Simulation summary

La2HfRh4Ge3 (space group P-4m2) by DFT-PBEsol → mean density of states in a window of roughly ±0.4 eV centred on E_F 0.584 states/eV per atom